crystal & system & theory & remark & ΔN_Bader of the electrode due to the defect (positive for electrons gained) & atoms-in-molecules (AIM) net charge on the titanium atom [e] \\
\hline
Ti_Hf substitutional defect in an Ru(0001)/amorphous HfO2/Ru(0001) metal-insulator-metal stack & 2.8 Å from the electrode's outer plane at interface 1, at a site bonded to 5 O + 3 Ru, 10.5×10¹³ per cm² & LAK & one site in one model & -0.10 & 2.09 \\
Ti on Si's site in a stack of amorphous HfO2 and amorphous SiO2 between TiN(001) electrodes with 1.7 more O per nm² & 2.8 Å from the electrode's outer plane at interface 2 (with the amorphous SiO2), at a site bonded to 4 O, 8.6×10¹³ per cm² & GGA-PBEsol & one site in one model & 0.02 & 2.15 \\